| compound | space group | method | remark | result |
|---|---|---|---|---|
| La3Pd3Ga8 | No. 71 | r²SCAN | - | states at the Fermi level per eV per atom of its element (La 5d) 0.76; states at the Fermi level per eV per atom of its element (La 4f) 0.054; states at the Fermi level per eV per atom of its element (Pd 4d) 0.22; states at the Fermi level per eV per atom of its element (Ga 4s) 0.047; states at the Fermi level per eV per atom of its element (Ga 4p) 0.24 |
| RbTlFe2Br8 | No. 2 | r2SCAN+U+rVV10 | - | largest spin moment within a sphere 3.89 μB |
| Ba2MgAgZn2 | No. 72 | r²SCAN | - | bulk modulus 24 GPa |
| Na11Li5Ba14N6 | No. 216 | r²SCAN | - | formation energy -0.30 eV/atom |
| SrCeInBr6 | P-31c | HSE | - | computed least direct gap 3.97 eV |
| HgNp2Br6 | P-31m | r2SCAN+rVV10 | - | hole mass (in the ab plane) 15 m_e; hole mass (along c) 9.8 m_e |
| Ca2CoAuN | No. 123 | r²SCAN | metallic, and in good metals electrons carry most of the heat | bulk over shear modulus 1.83; longitudinal sound speed 4.70 km/s; transverse sound speed 2.64 km/s; mean sound speed 2.94 km/s; Debye temperature 335 K; minimum lattice thermal conductivity 0.81 W/(m K) |
| BaPb2Br6 | No. 162 | r2SCAN+rVV10 | - | volume 38.8 Å³/atom |
| Ca3AgHf3F20 | No. 176 | r²SCAN | - | mean Bader basin volume (Ag) 15.4 Å³; mean Bader basin volume (Ca) 11.6 Å³; mean Bader basin volume (Hf) 9.4 Å³; mean Bader basin volume (F) 15.9 Å³ |
| MgSnGe2O6 | C2/c | r²SCAN | - | hole mass (along b) 1.7 m_e; hole mass (at 20° from c) 2.1 m_e; hole mass (at 20° from the normal to the bc plane) 9.3 m_e |
| SrNpBr6 | No. 148 | HSE | - | computed least direct gap 3.04 eV |
| Hf5Mn4Ga | P4/mmm | r²SCAN | - | net magnetic moment 0.00 μB/atom |